{"compound": "MoN/o-Hf₀.₅Zr₀.₅O₂/MoN stack in short circuit ((001)-oriented Pca2_1 film, Mo-terminated (0001) electrodes)", "system": "idealized single-domain stack with sharp interfaces, ordered alloy film of 8 cation planes, its in-plane lattice imposed on MoN (NiAs prototype), polarization taken as the change from cubic fluorite", "method": "self-consistent HSE06 on r2SCAN+rVV10 geometries", "remark": "not checked against measurements; the electrode is strained by up to 8.1%; a hybrid is unreliable in the metal", "out-of-plane electric field in the film (negative if it opposes the polarization) [MV/cm]": 5.7}